Computed values

Si, Sc_i, charge 0, spin 3/2, about Td symmetry / r2SCAN on HSE06 geometries (remark: the ground state is unsure; sensitive to the k-mesh) / net spin on all the Sc atoms 0.62 electrons / net spin on all the Si atoms 2.38 electrons